First-principles data

VZnCd2Ga3 [C2/m] by PET-MAD-S 1.6 (machine-learned potential) -> arithmetic mean of the Voigt and Reuss shear moduli 41.34 GPa, polycrystalline Young's modulus (Hill) 106.5 GPa, highest zone-center phonon frequency of the computed cell 248.7 cm-1, Poisson's ratio (Voigt–Reuss–Hill average) 0.288, aggregate compressional wave velocity V_P 4.352 km s⁻¹, polycrystalline shear wave velocity 2.374 km s⁻¹